DFT results

amorphous Zr60Ba40 oxide
functional: r2SCAN+rVV10
remark: a learned potential made the glass
clamped-ion relative permittivity: 3.91
static dielectric constant: 18.6

amorphous In20Ge10As6Se64 (at.%)
functional: r2SCAN+rVV10
remark: a learned potential made the glass; this method failed its lab check; its conductivities tend to be low
thermal conductivity at 600 K from Allen-Feldman theory: 0.175 W/mK

amorphous O62.5Al25Si12.5, In_Al, mean over sites
functional: HSE06
remark: this method missed its lab check; a learned potential made the glass; HSE06 spreads holes too much in silica; only 3 of 6 sites gave a value
vertical (Franck–Condon) 0 → -1 transition level above the VBM: 5.92 eV
energy separation from the vertical 0 → -1 level up to the conduction band edge: -0.22 eV

amorphous Si73H27 (ρ = 2.090 g/cm³)
functional: r2SCAN+rVV10
remark: a learned potential made the glass
isochoric specific heat capacity from harmonic phonons at 500 K: 0.983 J/(g K)
isochoric specific heat capacity from harmonic phonons at 600 K: 1.02 J/(g K)

amorphous Si40N40O20, As_O, mean over sites
functional: HSE06
remark: this method failed its lab check in oxides; a learned potential made the glass
Anderson effective correlation energy U for the 0 charge state: 0.69 eV

amorphous Al2O3–P2O5 (79 mol% Al2O3, 21 mol% P2O5)
functional: r2SCAN+rVV10
remark: a learned potential made the glass
clamped-ion relative permittivity: 2.55
static dielectric constant: 6.86

amorphous (HfO2)0.756(Al2O3)0.163(ZrO2)0.081
functional: r2SCAN+rVV10
remark: a learned potential made the glass
volumetric mass density: 7.755 g/cm³
Young's modulus: 150.590 GPa
average cation CN: 5.925
mean bond length ⟨d⟩: 2.043 Å
E_form: -3.584 eV atom⁻¹

amorphous (Al2O3)0.19(ZrO2)0.345(HfO2)0.321(TiO2)0.143
functional: r2SCAN+rVV10
remark: a learned potential made the glass
volumetric mass density: 5.920 g/cm³
Young's modulus: 150.578 GPa
average cation CN: 5.786
mean bond length ⟨d⟩: 2.021 Å
E_form: -3.497 eV atom⁻¹

amorphous (B2O3)0.286(SiO2)0.544(Al2O3)0.075(ZnO)0.095
functional: r2SCAN+rVV10
remark: a learned potential made the glass
clamped-ion relative permittivity: 2.22
static dielectric constant: 4.49

amorphous Al0.5Si0.5O0.7N0.7
functional: r2SCAN+rVV10
remark: a learned potential made the glass
⟨Z*⟩ of Al: 2.80 e
⟨Z*⟩ of N: -2.28 e
⟨Z*⟩ of O: -1.97 e
⟨Z*⟩ of Si: 3.16 e

amorphous Ge14Sb53Se33 (at.%)
functional: r2SCAN+rVV10
remark: a learned potential made the glass; this method failed its lab check; its conductivities tend to be low
thermal conductivity at 100 K from Allen-Feldman theory: 0.147 W/mK
thermal conductivity at 150 K from Allen-Feldman theory: 0.153 W/mK
thermal conductivity at 200 K from Allen-Feldman theory: 0.156 W/mK
thermal conductivity at 250 K from Allen-Feldman theory: 0.157 W/mK
thermal conductivity at 400 K from Allen-Feldman theory: 0.159 W/mK
thermal conductivity at 500 K from Allen-Feldman theory: 0.159 W/mK

amorphous In2O3–Ga2O3–ZnO (57.3 mol% In2O3, 24.5 mol% Ga2O3, 18.2 mol% ZnO)
functional: r2SCAN+rVV10
remark: a learned potential made the glass
clamped-ion relative permittivity: 4.26
static dielectric constant: 14.8